DFT results

Mg2CrRh5B2 in P4/mbm, No. 127, Ga atom occupying a B lattice site, 1 in 8; r2SCAN (remark: not the ground state); substitution energy E_sub: 1.37 eV
ilmenite-type ZnGeO3 in R-3, Sn substituting for Zn, 1 in 8; r²SCAN+SOC; substitution energy E_sub: 3.13 eV
Nb3Au2 in I4/mmm, No. 139, Sn atom occupying an Au lattice site, 1 in 10; PBEsol; substitution energy E_sub: 0.28 eV
KS in P-62m, No. 189, P atom occupying a S lattice site (site 1 of 2), 1 in 18; SevenNet-0 (machine-learned potential); substitution energy E_sub: 1.17 eV
Heusler HfCo2Al, Ta atom occupying a Hf lattice site, 1 in 8; BEEF-vdW (remark: doubtful: it includes the strain energy of another functional's geometry); substitution energy E_sub: 0.35 eV
6H-SiC in P63mc, Te substituting for Si (site 1 of 3), 1 in 24; HSE06; substitution energy E_sub: 7.99 eV
body-centered cubic V, substitutional Ni, 1 in 32; HSE06; substitution energy E_sub: -0.56 eV
CdI2-type PdTe2, Au atom occupying a Pd lattice site, 1 in 9; rev-vdW-DF2; substitution energy E_sub: 0.71 eV
Cu3PSe4 in Pmn21, No. 31, Ga atom occupying a Cu lattice site (site 1 of 2), 1 in 12; PBEsol; substitution energy E_sub: 0.47 eV
Pd3AuZn4 in P4/mmm, No. 123, Cu atom occupying an Au lattice site, 1 in 4; r2SCAN; substitution energy E_sub: 0.31 eV
clausthalite (PbSe), Ru atom occupying a Pb lattice site, 1 in 16; PBEsol; substitution energy E_sub: 2.93 eV
Hf3Zr5N8 in R-3m, No. 166, Ta atom occupying a Zr lattice site (site 3 of 3), 1 in 10; HSE06; substitution energy E_sub: 1.90 eV
alpha-Zn3P2 in P42/nmc, Bi substituting for Zn (site 3 of 3), 1 in 24; r²SCAN+SOC; substitution energy E_sub: 2.41 eV
Y2IrPdC in P4/mmm, No. 123, Lu atom occupying an Y lattice site, 1 in 12; HSE06 (remark: doubtful: it includes the strain energy of another functional's geometry); substitution energy E_sub: 0.06 eV
α-Cu3V2O8, Mn atom occupying a Cu lattice site (4-fold site), 1 in 6; HSE06 (remark: doubtful: it includes the strain energy of another functional's geometry); substitution energy E_sub: -1.59 eV
IrGe4 in P3121, No. 152, Ag atom occupying an Ir lattice site, 1 in 6; HSE06; substitution energy E_sub: 3.09 eV